PbMg2SeTe2 in Imm2, -1% uniaxial deformation along [010] by DFT (r2SCAN) → me* 0.56 mₑ
wurtz-stannite Li2CdSnS4, +2.4% isotropic strain within the (001) plane by rev-vdW-DF2 → me* 0.25 mₑ
GaAl3P2As2 in Pm, +0.8% uniaxial deformation along [001] by DFT (LDA) → me* 0.17 mₑ
ordered Hf0.5Zr0.5O2 in Pc, -0.8% isotropic strain within the (001) plane by GLLB-SC → me* 2.11 mₑ
Ga2AlP3 in Cm by AM05 (remark: doubtful) → me* 0.29 mₑ
SrCd2P2 in P-3m1, at 6 GPa by DFT (PBEsol) (remark: doubtful) → me* 0.15 mₑ
rhombohedral BaTiO3 by WC → me* 0.99 mₑ [lab value: BaTiO3 (phase not stated): electron mass = 10 m_e (smallest effective mass, slightly oxygen-deficient)]
ordered Cd0.5Zn0.5S in P3m1 by mBJ → me* 0.27 mₑ
Ga2AlN3 in R3 by DFT (LDA) → me* 0.23 mₑ
AgNO2 in Imm2, +1.2% uniaxial strain along [100] by rVV10 → me* 1.72 mₑ
ordered Ga0.5Al0.5P in R3m, at 6 GPa by DFT (PBEsol) (remark: doubtful: the k-points may have missed a band edge, or a crossing of bands) → me* 0.36 mₑ
Li2HfWO6 in R3, +3.6% uniaxial strain along [0001], other dimensions held by DFT (PBE) (remark: doubtful) → me* 1.15 mₑ
InGa4Al3N8 in Cm, +3% uniaxial deformation along [001] by DFT (PBE) → me* 0.19 mₑ
LiNbO3-type ZnGeO3 in R3c, +2% biaxial strain in the (10-10) plane by DFT (PBEsol) → me* 0.21 mₑ
GaTe, nanosheet, biaxially strained in plane by -0.75% by DFT (PBE) → me* 0.28 mₑ
ordered Ga0.25Al0.75N in P3m1, +1.5% isotropic strain within the (0001) plane by mBJ → me* 0.31 mₑ
h-BN in P6_3/mmc, +1% isotropic strain within the (0001) plane by DFT (r2SCAN) → me* 0.54 mₑ
Ca2AsCl in P3m1 by DFT (LDA) → me* 0.31 mₑ
PbCdSSe in R3m by DFT (PBEsol) → me* 0.21 mₑ
Na2TiMoO6 in R3, +1.5% isotropic strain within the (0001) plane by DFT (PBEsol) (remark: doubtful) → me* 1.43 mₑ
Pb3GeO4 in Cm, at 3 GPa by rev-vdW-DF2 → me* 0.29 mₑ
ZrTi2GeO8 in Cm by DFT (PBE) (remark: doubtful) → me* 0.99 mₑ
Al2B2N3As in Pmm2, at the lattice parameters of Al2B2N3P by rev-vdW-DF2 → me* 0.32 mₑ
ZrSiO4 in F-43m, at 5 GPa by DFT (PBE) → me* 0.67 mₑ
CaCdSi2O6 in C2/c by DFT (PBEsol) → me* 0.42 mₑ
AlInGa4P4As2 in Cm, +1% biaxial strain in the (100) plane by DFT (PBEsol) → me* 0.08 mₑ
15R-ZnS in R3m, under +3.38% shear between [1-100] and [0001] by DFT (PBEsol) → me* 0.17 mₑ [lab value: unstrained ZnS (phase not stated): electron mass = 0.28 m_e (at Γ)]
TiSi2O6 in C222 by DFT (PBE) (remark: doubtful) → me* 3.13 mₑ
CaSe in Fm-3m, at the lattice parameters of PbSe by DFT (LDA) → me* 0.41 mₑ
Ge3SSeTe in P3m1 by DFT (r2SCAN) → me* 0.26 mₑ
cubic BaZrO3 in Pm-3m, +1.5% isotropic strain within the (001) plane by DFT (PBE) → me* 0.51 mₑ
ThTi2O6 in C2/c, [010] axis strained by +1%, remaining dimensions unchanged by DFT (r2SCAN) → me* 3.20 mₑ